Calculated properties

bare tetragonal SrTiO3(001), SrO-ended, ordered monolayer of the alcohol C10H5F17O (R-OH → RO* + H*, R = 1H,1H,2H,2H-perfluorodecyl, H* on a surface anion)
functional: BEEF-vdW on rev-vdW-DF2 geometries
remark: this kind of calculation missed its lab check
packing density with the lowest energy per molecule (out of 1.65, 2.2 and 3.3): 1.65 molecules/nm²

bare GaN(10-10), band of the umbrella of CH3 bonded to N (mixed with the antisymmetric deformation of CH3 bonded to N; antisymmetric deformation of CH3 bonded to Si; the higher in wavenumber of 2 such; one mode per cell) at the reacting site after the step SiMe3(NMe2) → SiMe3* + NMe2*, 1.0 nm² cell
functional: r²SCAN+rVV10
remark: the product may have lower forms
share of the named motion in the band: 48 %

Ta4N5 in I4/m, solute Bi atoms, rich limits from the elemental reference phases or the onset of spontaneous vacancy formation, neglecting secondary compound phases
functional: PBEsol on r²SCAN geometries
remark: not checked against measurements; this route is in doubt
equilibrium activation energy of diffusion as an interstitial, from its most stable site (Ta-rich): 6.00 eV
equilibrium activation energy of diffusion as an interstitial, from its most stable site (N-rich): 7.48 eV

4H-SiC in P63mc, vanadium (V, which isn't a vacancy) on Si's site next to a vacancy of C, on the hexagonal site of C and the quasi-cubic site of Si, net spin 0 μB at charge -1 and 1 μB at charge -2, in a metastable form at charge -1
functional: HISS
remark: may be a broken-symmetry spin state
mass-weighted displacement ΔQ between the charge states (-1/-2): 1.36 amu^½ Å
largest displacement of an atom between the charge states (-1/-2): 0.14 Å

bare r-SnO2(110) (r = rutile), ligand transfer O* + NbF5 → O-NbF4* + F*, which hands F to a top Sn atom (originally bonded to 5 O), 1.29 nm² supercell
functional: r²SCAN+rVV10
remark: sensitive to the slab's thickness; the ligand ends on another atom
zero-point correction to the reaction energy (from the separated reactants to the product): 0.07 eV

clean Ge(100)-p(2×2) surface with asymmetric dimers, C atom (bonded to 3 H and C) of intact adsorbed EtCOOH, surface coverage 0.78 nm⁻²
functional: PBEsol ΔSCF on r²SCAN+rVV10 geometries
core-level C 1s binding energy (from the vacuum level of the adsorbate-free surface, calibrated to one measured line): 290.12 eV

p(2×2)-O on Ru(0001) at a quarter monolayer in hcp hollows, band of the antisymmetric deformation of CH3 bonded to N (mixed with the antisymmetric deformation of CH3 bonded to Si; the 2nd highest in wavenumber of 3 such; 2 modes per cell) at the reacting site after the step SiMe3(NMe2) → SiMe3* + NMe2*, 1.0 nm² surface cell
functional: rev-vdW-DF2
remark: not checked against measurements; the product may have lower forms
infrared intensity (per cell, field normal to the surface): 1.2 km/mol

rearranged form of amorphous HfO2 with F, then modified (O replaced by 2 F: 2.5 per nm²), recoil ejection of HfF4 from the surface, kick along the outward normal to the group HfF4 as a whole with ligands that it shared with its neighbours, which has 1 Hf-F, 1 Hf-O and 3 F-Hf bonds to the surface and whose Hf lies 1.86 Å below the highest atom, 1.19 nm² cell at 0 K, one trajectory after a recoil of 9.157 eV
functional: r²SCAN molecular dynamics
remark: may be off, as the trajectory didn't conserve energy well; a learned potential made the glass
greatest force pulling the HfF4 back: 5.39 eV/Å
rise of the HfF4 at the greatest force: 0.71 Å
angle of its flight from the normal (as the HfF4 comes clear): 36 degrees
kinetic energy of its lateral motion (as the HfF4 comes clear): 0.40 eV
kinetic energy of its rotation and vibration (as the HfF4 comes clear): 0.32 eV
kinetic energy of the slab (as the HfF4 comes clear): 1.90 eV

O penetration into Pt(111), 10.6 at./nm² of adsorbed O (5 per simulation cell), weakest-bound atom migrating from the shallower (≤ 2.15 Å) to the deeper (2.15–4.3 Å) subsurface region, most stable site in each, others as surface spectators
functional: RPBE + harmonic transition-state theory on rescaled rev-vdW-DF2 geometries and vibrations
remark: not checked against measurements; the layer reconstructs the surface, and other reconstructions may be lower; the saddle leads to a state with a displaced host atom
log10 of the rate constant in s⁻¹ (200 °C): 2.8
log10 of the rate constant in s⁻¹ (300 °C): 4.6
log10 of the rate constant in s⁻¹ (400 °C): 5.9

α-cristobalite SiO2(101) with a single-silanol density of 4.9 nm⁻², band of the Si-O stretch of OH bonded to Hf and Si (mixed with the torsion of OH bonded to Si; 2 modes per cell) at the reacting site before the step Hf-O-H* + HfCl4 → Hf-O-HfCl3* + HCl (earlier: HfCl4 binds at O-H and loses Cl as HCl, then H2O replaces the grafted group's Cl with OH, releasing HCl (three times)), 1.6 nm² surface cell
functional: r²SCAN+rVV10
remark: not checked against measurements
infrared intensity (per cell, field normal to the surface): 20 km/mol

Si in Fd-3m, cleavage along a (100) plane doped with Sb at Si sites, 1.69 Sb atoms/nm² (1 per 4 primitive surface cells), charge-neutral supercell, cleaved between atomic layers 1.36 Å apart, Sb on the relaxed cleavage surface
functional: r²SCAN
Bader charge of Sb: -0.01 e
shortest Sb-Si distance: 2.607 Å
height of Sb above the outermost host atom: 0.32 Å
magnetic moment of Sb: 0.01 μB

reaction Cu(P(CH3)3)(Cp)* → Cu(P(CH3)3)* + (Cp)* on Al-terminated θ-CuAl2(001) precovered with 16.4 H per nm², supercell area of 1.83 nm²
functional: rev-vdW-DF2
remark: this method missed its lab check on clean surfaces' barriers; the surface itself rearranges; the layer rearranges into a higher form than its reference, and a lower one may exist; the saddle has no imaginary mode on a rigid slab; may include a further rebuilding of the surface
activation barrier from the adsorbed reactant: 0.29 eV